First-principles data

ωB97X-D3(BJ) run on reactant-complex minimum on the gas-phase potential energy surface for WCl₅ + Si(NH₂)(OSiH₃)₃ → W(NH₂)Cl₄ + SiCl(OSiH₃)₃, doublet; second reactant: a molecular model of an amino group on oxide; surface modeled: silicon oxynitride finished: W–Cl distance (bond broken in the reaction) = 2.34 Å, W-Cl Mayer bond order (bond broken by the reaction) = 0.97, Si–N distance (bond broken in the reaction) = 1.78 Å, Si-N Mayer bond order (bond broken by the reaction) = 0.98, W-N bond distance (bond that forms during the reaction) = 2.26 Å, Mayer bond order (MBO) of the W–N bond created during the reaction = 0.49
ωB97X-D3(BJ) run on gaseous WCl2(NH2)⁻, triplet, anion of: amidodichlorotungsten (remark: a ground state's spin is unsure) finished: W–Cl interatomic distance (central atom to ligand) = 2.323 Å, distance between W and N = 1.929 Å, θ_Cl-W-Cl = 129 degrees, θ_Cl-W-N = 116 degrees
ωB97X-D3(BJ) run on gas-phase reaction WCl5 + Si(CH3)(OSiH3)3 → W(CH3)Cl4 + SiCl(OSiH3)3, second reactant: a molecular model of a methyl; surface modeled: a low-k organosilicate finished: d(W-Cl) for the reacting bond of reactant 1 = 2.30 Å, BO_Mayer(W–Cl) of the reacting bond in reactant 1 = 1.10, W partial charge in the first reactant (Hirshfeld scheme) = 0.51 e, second reactant's reacting Si–C bond length = 1.84 Å, BO_Mayer(Si–C) of the reacting bond in reactant 2 = 1.22, Hirshfeld partial charge on Si at the reaction site of the second reactant = 0.57 e
ωB97X-D3(BJ) run on the transition state of the gas-phase abstraction WO2Cl2 + H → WO2Cl + HCl, doublet path finished: length of the W-Cl bond being cleaved = 2.58 Å, Mayer bond order for the W-Cl bond being cleaved = 0.50, length of the forming H–Cl bond = 1.39 Å, MBO(H···Cl) for the bond being formed = 0.69
ωB97X-D3(BJ) run on transition state for the gas-phase abstraction reaction WCl₅ + CH₃ → WCl₄ + CH₃Cl, triplet PES finished: length of the W-Cl bond being cleaved = 2.30 Å, Mayer bond order for the W-Cl bond being cleaved = 1.05, length of the forming C–Cl bond = 2.59 Å, MBO(C···Cl) for the bond being formed = 0.17
ωB97X-D3(BJ) run on reactant adduct in the vapor-phase ligand-exchange step WCl₅ + Zn(C₂H₅)₂ → W(C₂H₅)Cl₄ + Zn(C₂H₅)Cl, spin multiplicity 2 finished: W–Cl distance (bond broken in the reaction) = 2.31 Å, W-Cl Mayer bond order (bond broken by the reaction) = 1.02, Zn–C distance (bond broken in the reaction) = 1.97 Å, Zn-C Mayer bond order (bond broken by the reaction) = 0.96, W-C bond distance (bond that forms during the reaction) = 3.95 Å, Mayer bond order (MBO) of the W–C bond created during the reaction = 0.02
ωB97X-D3(BJ) run on the gas-phase insertion WO2Cl2 + SiF2 → WO2(SiClF2)Cl (remark: a species has a lower, rearranged form) finished: distance in the product between the formerly bonded W and Cl atoms = 3.71 Å, Mayer bond order between the formerly bonded W and Cl atoms in the product = 0.05, W–Si internuclear separation for the product's new bond = 2.55 Å, W-Si Mayer BO (bond formed, product) = 0.90, Si–Cl internuclear separation for the product's new bond = 2.03 Å, Si-Cl Mayer BO (bond formed, product) = 1.22
ωB97X-D3(BJ) run on the reactant complex of the gas-phase ligand exchange WO2Cl2 + SiH3N(CH3)2 → WO2(N(CH3)2)Cl + SiH3Cl, singlet finished: W–Cl distance (bond broken in the reaction) = 2.36 Å, W-Cl Mayer bond order (bond broken by the reaction) = 0.88, Si–N distance (bond broken in the reaction) = 1.81 Å, Si-N Mayer bond order (bond broken by the reaction) = 0.82, W-N bond distance (bond that forms during the reaction) = 2.28 Å, Mayer bond order (MBO) of the W–N bond created during the reaction = 0.46
ωB97X-D3(BJ) run on the gas-phase abstraction WO2Cl2 + SiH3 → WO2Cl + SiH3Cl finished: d(W-Cl) for the reacting bond of reactant 1 = 2.25 Å, BO_Mayer(W–Cl) of the reacting bond in reactant 1 = 1.09, W partial charge in the first reactant (Hirshfeld scheme) = 0.78 e
ωB97X-D3(BJ) run on WOCl₄ + HI → WOCl₃I + HCl protolysis transition state in the gas phase, singlet-state reaction finished: length of the W-Cl bond being cleaved = 2.55 Å, Mayer bond order for the W-Cl bond being cleaved = 0.56, length of the H-I bond being cleaved = 1.95 Å, Mayer bond order for the H-I bond being cleaved = 0.41, length of the forming W–I bond = 2.95 Å, MBO(W···I) for the bond being formed = 0.59
ωB97X-D3(BJ) run on transition structure for formation of WO(CH₃)Cl₃ and Al(CH₃)₂Cl via gas-phase ligand exchange of WOCl₄ with Al(CH₃)₃, step 2 of 2 on the singlet surface finished: W–Cl distance (bond broken in the reaction) = 2.87 Å, W-Cl Mayer bond order (bond broken by the reaction) = 0.29, Al–C distance (bond broken in the reaction) = 2.45 Å, Al-C Mayer bond order (bond broken by the reaction) = 0.23, W-C bond distance (bond that forms during the reaction) = 2.23 Å, Mayer bond order (MBO) of the W–C bond created during the reaction = 0.88
ωB97X-D3(BJ) run on reactant complex for gas-phase abstraction from WOCl₄ by CH₃ to give WOCl₃ and CH₃Cl, spin multiplicity 2 finished: W–Cl distance (bond broken in the reaction) = 2.29 Å, W-Cl Mayer bond order (bond broken by the reaction) = 1.10, C-Cl bond distance (bond that forms during the reaction) = 3.27 Å, Mayer bond order (MBO) of the C–Cl bond created during the reaction = 0.00